Compound, Space group, Case, Functional, Result
SnCdCa₂Br₈, P2/m, recoil-free γ-ray resonance absorption by tin-119, r²SCAN+rVV10, isomer shift (IS) at the Sn site relative to CaSnO₃ or SnO₂ 4.27 mm/s; Sn quadrupole splitting 0.19 mm/s; Sn-site Vzz -2.20 ×10²¹ V/m²; EFG asymmetry parameter η at the Sn site 0.47
SnNiTeO₆, P3̄1c, recoil-free γ-ray resonance absorption by tin-119, r²SCAN, isomer shift (IS) at the Sn site relative to CaSnO₃ or SnO₂ 0.05 mm/s; Sn quadrupole splitting 0.05 mm/s; Sn-site Vzz -0.60 ×10²¹ V/m²; EFG asymmetry parameter η at the Sn site 0.00
SnGa₂InBa, Imm2, recoil-free γ-ray resonance absorption by tin-119, r²SCAN, isomer shift (IS) at the Sn site relative to CaSnO₃ or SnO₂ 1.96 mm/s; Sn quadrupole splitting -0.18 mm/s; Sn-site Vzz 1.96 ×10²¹ V/m²; EFG asymmetry parameter η at the Sn site 0.87
Au6Sn2Si, P21/c, 119Sn Mössbauer spectrum, r²SCAN, isomer shift (IS) at the Sn site relative to CaSnO₃ or SnO₂ 2.69 mm/s; Sn quadrupole splitting -0.51 mm/s; Sn-site Vzz 5.71 ×10²¹ V/m²; EFG asymmetry parameter η at the Sn site 0.66
SnCdCu₂Se₂S₂, C2, recoil-free γ-ray resonance absorption by tin-119, r²SCAN, isomer shift (IS) at the Sn site relative to CaSnO₃ or SnO₂ 1.77 mm/s; Sn quadrupole splitting 0.16 mm/s; Sn-site Vzz -1.96 ×10²¹ V/m²; EFG asymmetry parameter η at the Sn site 0.13
In4SnTe5, I4/mmm, 119Sn Mössbauer spectrum, r²SCAN+rVV10, isomer shift (IS) at the Sn site relative to CaSnO₃ or SnO₂ 3.37 mm/s; Sn quadrupole splitting 0.12 mm/s; Sn-site Vzz -1.40 ×10²¹ V/m²; EFG asymmetry parameter η at the Sn site 0.00
SnSrOTe, Pbcm, recoil-free γ-ray resonance absorption by tin-119, r²SCAN+rVV10, isomer shift (IS) at the Sn site relative to CaSnO₃ or SnO₂ 2.54 mm/s; Sn quadrupole splitting 1.84 mm/s; Sn-site Vzz -22.2 ×10²¹ V/m²; EFG asymmetry parameter η at the Sn site 0.04
Sn₂TaTi₅, I4/mmm, recoil-free γ-ray resonance absorption by tin-119, r²SCAN, isomer shift (IS) at the Sn site relative to CaSnO₃ or SnO₂ 1.67 mm/s; Sn quadrupole splitting 0.69 mm/s; Sn-site Vzz -8.27 ×10²¹ V/m²; EFG asymmetry parameter η at the Sn site 0.00
Sn₂InPt₉, P4/mmm, recoil-free γ-ray resonance absorption by tin-119, r²SCAN, isomer shift (IS) at the Sn site relative to CaSnO₃ or SnO₂ 1.43 mm/s; Sn quadrupole splitting 0.01 mm/s; Sn-site Vzz -0.139 ×10²¹ V/m²; EFG asymmetry parameter η at the Sn site 0.00
SnIn₃Rh₄, I4/mmm, recoil-free γ-ray resonance absorption by tin-119, r²SCAN, isomer shift (IS) at the Sn site relative to CaSnO₃ or SnO₂ 1.28 mm/s; Sn quadrupole splitting 0.30 mm/s; Sn-site Vzz -3.59 ×10²¹ V/m²; EFG asymmetry parameter η at the Sn site 0.00
SnSc₂MgO₆, R3, recoil-free γ-ray resonance absorption by tin-119, r²SCAN, isomer shift (IS) at the Sn site relative to CaSnO₃ or SnO₂ 0.17 mm/s; Sn quadrupole splitting -0.19 mm/s; Sn-site Vzz 2.28 ×10²¹ V/m²; EFG asymmetry parameter η at the Sn site 0.00
SnInSr, P6̄m2, recoil-free γ-ray resonance absorption by tin-119, r²SCAN, isomer shift (IS) at the Sn site relative to CaSnO₃ or SnO₂ 1.90 mm/s; Sn quadrupole splitting 1.00 mm/s; Sn-site Vzz -12.1 ×10²¹ V/m²; EFG asymmetry parameter η at the Sn site 0.00
Sn₃Rh₉Y₃Ge₂, P6̄2m, recoil-free γ-ray resonance absorption by tin-119, r²SCAN, isomer shift (IS) at the Sn site relative to CaSnO₃ or SnO₂ 1.43 mm/s; Sn quadrupole splitting -0.24 mm/s; Sn-site Vzz 2.82 ×10²¹ V/m²; EFG asymmetry parameter η at the Sn site 0.35
SnAu₁₄Ag, P4/mmm, recoil-free γ-ray resonance absorption by tin-119, r²SCAN, isomer shift (IS) at the Sn site relative to CaSnO₃ or SnO₂ 2.00 mm/s; Sn quadrupole splitting -0.13 mm/s; Sn-site Vzz 1.62 ×10²¹ V/m²; EFG asymmetry parameter η at the Sn site 0.00
MgRu2Sn, P4/mmm, 119Sn Mössbauer spectrum, r²SCAN, isomer shift (IS) at the Sn site relative to CaSnO₃ or SnO₂ 1.25 mm/s; Sn quadrupole splitting -0.61 mm/s; Sn-site Vzz 7.40 ×10²¹ V/m²; EFG asymmetry parameter η at the Sn site 0.00
Mg6Au5Sn, Immm, 119Sn Mössbauer spectrum, r²SCAN, isomer shift (IS) at the Sn site relative to CaSnO₃ or SnO₂ 2.24 mm/s
PtAuSn2, P-3m1, 119Sn Mössbauer spectrum, r²SCAN, isomer shift (IS) at the Sn site relative to CaSnO₃ or SnO₂ 1.96 mm/s; Sn quadrupole splitting -0.32 mm/s; Sn-site Vzz 3.80 ×10²¹ V/m²; EFG asymmetry parameter η at the Sn site 0.00
BiSn₂Pt₃, Cmcm, recoil-free γ-ray resonance absorption by tin-119, r²SCAN, isomer shift (IS) at the Sn site relative to CaSnO₃ or SnO₂ 1.76 mm/s; Sn quadrupole splitting -0.43 mm/s; Sn-site Vzz 5.11 ×10²¹ V/m²; EFG asymmetry parameter η at the Sn site 0.21
SnIr₆La₁₂, Im3̄, recoil-free γ-ray resonance absorption by tin-119, r²SCAN, isomer shift (IS) at the Sn site relative to CaSnO₃ or SnO₂ 1.90 mm/s; Sn quadrupole splitting 0.00 mm/s
SnHf₂C, R3̄m, recoil-free γ-ray resonance absorption by tin-119, r²SCAN, isomer shift (IS) at the Sn site relative to CaSnO₃ or SnO₂ 2.02 mm/s; Sn quadrupole splitting 2.46 mm/s; Sn-site Vzz -29.7 ×10²¹ V/m²; EFG asymmetry parameter η at the Sn site 0.00
SnPtCe, P6̄2m, recoil-free γ-ray resonance absorption by tin-119, r²SCAN, isomer shift (IS) at the Sn site relative to CaSnO₃ or SnO₂ 1.80 mm/s; Sn quadrupole splitting -0.66 mm/s; Sn-site Vzz 8.01 ×10²¹ V/m²; EFG asymmetry parameter η at the Sn site 0.02
SnNiMg₂, P6₃/mmc, recoil-free γ-ray resonance absorption by tin-119, r²SCAN, isomer shift (IS) at the Sn site relative to CaSnO₃ or SnO₂ 1.75 mm/s; Sn quadrupole splitting -2.05 mm/s; Sn-site Vzz 24.7 ×10²¹ V/m²; EFG asymmetry parameter η at the Sn site 0.00